## rhombohedral Gd2Fe3Ni7 intermetallic (R3m)
r2SCAN results
mean atomic volume: 13.7 Å³/atom

## (100) tetragonal bismuth titanium oxide Bi2Ti2O7 surface (P4_12_12)
r2SCAN results
surface energy γ: 0.69 J/m^2

## Ra3Pd2S (Cmmm)
r2SCAN results
net magnetic moment μ: 0.00 μB/atom

## monoclinic silver gold gallium telluride Ag3AuGa4Te8 (Pc)
r2SCAN+rVV10 results
aa component of the lattice thermal conductivity tensor at 300 K (BTE with r2SCAN force constants): 0.45 W m-1 K-1
lattice thermal conductivity along the b axis at 300 K (BTE, r2SCAN): 0.38 W m-1 K-1
phonon thermal conductivity along the c axis at 300 K from r2SCAN Boltzmann transport calculations: 0.37 W m-1 K-1
mean free path above which phonons carry half of the heat at 300 K (Boltzmann transport, r²SCAN): 5.4 nm
mean κ_lat at 300 K with no phonon–isotope scattering (r2SCAN phonon BTE): 0.40 W m-1 K-1
r2SCAN BTE 4ph share of heat-carrying phonon scattering at T = 300 K: 26.1 %

## trigonal cesium cadmium indium antimonide CsCdInSb2 (P3m1)
r2SCAN+rVV10 results
calculated band gap Eg: 0.00 eV

## monoclinic Cu2CdSiTe2S2 (C2)
r2SCAN results
modulus of elasticity in shear: 27 GPa
Young's modulus: 70 GPa

## hexagonal hafnium chloride HfCl2 (P6_3/mmc), temperature: 300
Boltzmann equation in r2SCAN+rVV10 results
average lattice thermal conductivity at 300 K (r2SCAN+rVV10): 45.0 W m-1 K-1
minimum over directions of the lattice thermal conductivity κl at 300 K from r2SCAN Boltzmann transport: 1.17 W m-1 K-1
highest-to-lowest directional ratio of lattice thermal conductivity κl at 300 K obtained by solving the BTE with r2SCAN force constants: 57.09
average relative linewidth ⟨Γ/ω⟩ at 300 K from the r2SCAN phonon Boltzmann equation: 0.30 %
r2SCAN BTE coherent share of κ_lat at 300 K: 0.00 %

## NiPt(CN)6 (Fm-3m)
r2SCAN results
site magnetic moment (max.): 1.69 Bohr magnetons
magnetization: 0.00 T
ferromagnetic stabilization energy relative to the lowest competing magnetic order: -2 meV per magnetic atom

## inverse spinel Fe3O4
r2SCAN results
calculated band gap Eg: 0.00 eV

## monoclinic terbium iridium selenide Tb6IrSe5 (C2/m)
r2SCAN results
remark: 4f moments left out
net magnetic moment μ: 0.00 μB/atom

## OsO2 (P42/mnm)
r2SCAN results
ρ_calc: 11.59 g/cm^3
energy above the convex hull of competing phases: -33 meV/atom
atomization energy per atom: 5.65 eV/atom
D(EF): 0.35 per eV per atom
observed: density 11.4 g/cm³ (tetragonal, 298 K), cohesive energy 5.47 eV per atom (heats of formation)

## tetragonal ordered BeTe0.6Se0.4 (I-4m2)
r2SCAN results
aa component of the lattice thermal conductivity tensor at 300 K (BTE with r2SCAN force constants): 41.85 W m-1 K-1
lattice thermal conductivity along the b axis at 300 K (BTE, r2SCAN): 41.85 W m-1 K-1
phonon thermal conductivity along the c axis at 300 K from r2SCAN Boltzmann transport calculations: 22.37 W m-1 K-1
mean free path above which phonons carry half of the heat at 300 K (Boltzmann transport, r²SCAN): 116.9 nm
mean κ_lat at 300 K with no phonon–isotope scattering (r2SCAN phonon BTE): 48.12 W m-1 K-1
r2SCAN BTE 4ph share of heat-carrying phonon scattering at T = 300 K: 6.2 %

## AlGe2As (Pmn21)
r2SCANh results
ΔEf: -0.29 eV/atom

## monoclinic manganese iridium selenide MnIr2Se4 (P2/m)
HSE06 results
calculated direct gap Eg^dir: 0.47 eV

## rhombohedral SiS2F12 (R-3), element: S, hole: whole
r2SCAN results
energy separation from the first inflection point to the first maximum: 0.4 eV

## (102) tetragonal PbTiO3 surface
r2SCAN results
surface energy γ: 0.84 J/m^2